Simulation summary

We ran r2SCAN+rVV10 with HSE06 band edges on Pnma GdScO3(100) on Pm-3m SrTiO3(110) (remark: 4f levels left out) and found that its VBM of the film relative to the substrate is -0.205 eV and its CBM of the film relative to the substrate is 2.74 eV.